Y4PdCu2Zn, (11-20) film, about 7 Å thick ({110} on the underlying cubic axes) by GGA-PBEsol → lattice constant a 8.469 Å, lattice constant b 8.481 Å, mean distance to the nearest neighbour 2.880 Å, height between the outermost atoms 4.919 Å
Hf$_2$Si (I4/mcm), (1 0 0)-oriented surface, film 13.0 angstroms in thickness by LDA → work function 3.2 eV
AlCoFe$_4$, (110)-oriented film, t ≈ 8 Å, outermost Al atoms replaced with In by HSE → theoretical band gap 0.0 eV
PbGeTeO$_6$ (P312) by SCAN+rVV10 → theoretical widest gap near the Fermi level 2.563 eV, theoretical gap between filled and empty levels 2.563 eV
ZrHfSbAs (P$\bar{6}$m2), (11$\bar{2}$0)-oriented surface, film 9.7 angstroms in thickness by r2SCAN+SOC (remark: doubtful: it includes the strain energy of another functional's geometry) → surface energy 1.5 J/m²
Fr2Zn2Te3 (C2/m), (010) surface, 11.2 Å film by HSE12s (remark: doubtful: the cell's symmetry or starting geometry may have kept it from a lower structure) → ionization potential 4.5 eV
Zn$_2$AgY$_3$Mg$_3$ (P$\bar{6}$2m) by GGA-PBEsol → bulk modulus 61 GPa
Zn$_3$SSe$_2$ (I$\bar{4}$m2) by PET-MAD-S 1.6 (machine-learned potential) → volume 22 Å³ per atom
WMo2S4Te2 (Cm), sheet, 2 layers by HSE06+D3 → electron affinity 3.7 eV
ScZrP2 (P4/mmm), (110) surface, 7.9 Å film by LDA+SOC → work function 4.0 eV
IrTiSc, (001)-oriented film, film thickness ~8 Å, plane indexed on the ordered lattice by GGA-PBEsol → work function 3.3 eV
AgBaO$_2$ (P4/mmm), neutral vacant silver site ($\mathrm{Va_{Ag}}$), 32-atom supercell by r²SCAN → density of states within about 0.4 eV of the Fermi level 0.408 states/eV per atom
Ag$_3$Au$_2$Ni$_4$ (C2/m) by HSE → density of states within about 0.4 eV of the Fermi level 0.245 states/eV per atom, spin polarisation near the Fermi level -8.01 %, largest spin moment on one atom 1.009 μB
Ga$_3$Mn (P4$_2$/mnm), (1 0 0)-oriented surface, film 9.2 angstroms in thickness by r²SCAN (remark: doubtful) → surface energy 1.4 J/m²
Ru$_2$OsFeTa$_{12}$ (Cm) by GGA-PBEsol → volume 16 Å³ per atom
Sc2HfIn (P4/mmm), Cd substituting for Sc, 1 in 16 by GAM (remark: doubtful: it includes the strain energy of another functional's geometry) → substitution energy 0.5 eV
Cu$_5$PdBaP$_2$ (P4/mmm), neutral phosphorus-on-palladium antisite ($\mathrm{P_{Pd}}$), 36-atom supercell by r²SCAN → mean outward shift of the defect site's first shell of neighbours -0.094 Å, largest shift of a host atom 0.197 Å
CuNi$_4$Co$_3$ (P2/m), neutral carbon interstitial defect ($\mathrm{C_{i}}$), 32 atoms per supercell, pure elements as reference by HSE (remark: doubtful: it includes the strain energy of another functional's geometry) → defect formation energy 1.2 eV
Sc$_2$KRbAs$_2$O (I4mm), (1 0 0)-oriented surface, film 8.7 angstroms in thickness by r2SCAN+D3(BJ)-ATM (remark: doubtful: it includes the strain energy of another functional's geometry) → surface energy 0.9 J/m²
Mo$_3$W$_2$Ta (P4/mmm), titanium-on-tantalum substitution ($\mathrm{Ti_{Ta}}$), site fraction 1/4 by r²SCAN (remark: doubtful) → substitution energy -0.1 eV
CuZr$_4$C$_2$ (Cmcm), neutral copper-on-zirconium antisite ($\mathrm{Cu_{Zr}}$) (next to 3 C), 28 atoms per supercell, pure elements as reference by PET-OMat-S (machine-learned potential) → defect formation energy 2.6 eV
Co$_3$V (Pm$\bar{3}$m), niobium-on-cobalt substitution ($\mathrm{Nb_{Co}}$), with 4.17% niobium by HSE → density of states within about 0.4 eV of the Fermi level 0.355 states/eV per atom
InZrTe (P4/nmm), iodine-on-tellurium substitution ($\mathrm{I_{Te}}$), site fraction 1/8 by HSE → substitution energy 0.6 eV
InGaSe2 (Pmm2), Cd substituting for Ga (site 2 of 2), 1 in 8 by rVV10 → substitution energy 0.7 eV